Calculated properties

Formula & Space group & Case & Theory & Remark & E$_{form}$ [eV/atom] \\
\hline
NbTe2 & P-6m2 & sheet, 1 layer & rVV10 & - & -0.24 \\
KOsF6 & R-3 & - & optPBE-vdW & doubtful: it includes the strain energy of another functional's geometry & -2.27 \\
At2Br & C2 & sheet, 1 layer & DFT-LDA & - & -0.27 \\
HfNbCSn & P6$_{3}$mc & - & DFT-LDA & doubtful: it includes the strain energy of another functional's geometry & -0.69 \\
Ir$_{5}$CoNb$_{2}$ & I4/mmm & - & BEEF-vdW & - & -0.53 \\
YPo & Fm-3m & - & r²SCAN & - & -1.14 \\
HgAu$_{2}$SiSTe$_{3}$ & Cm & - & GGA-PBEsol & - & -0.06 \\
SrGe$_{2}$As$_{2}$ & R-3m & 2D sheet, number of layers: 1 & r2SCAN+rVV10 & - & -0.34 \\
SnGe$_{3}$Pb$_{3}$C$_{3}$ & R3m & - & SG4 & doubtful: it includes the strain energy of another functional's geometry & 1.03 \\
VFe2Pt2 & C2/m & - & SevenNet-l3i5 (machine-learned potential) & doubtful: it relaxed to a cell whose proportions differ from the given one's by over 8% & -0.29 \\
NbNiO$_{4}$ & I4$_{1}$md & - & HSE & doubtful: it includes the strain energy of another functional's geometry & -1.97 \\
PtMgAs & F-43m & - & r²SCAN & - & -0.67 \\
AlMoTi$_{2}$ & P4/mmm & - & GGA-PBEsol & - & -0.35 \\
Pb$_{3}$TiCa$_{2}$O$_{10}$ & P-1 & - & MACE-MPA-0+D3(BJ) (machine-learned potential) & - & -2.02 \\
Mo$_{3}$TaCN & Imm2 & - & GGA-PBEsol & - & -0.41 \\
CuFe$_{2}$Hf$_{2}$ & C2/c & - & GGA-PBEsol & - & -0.15 \\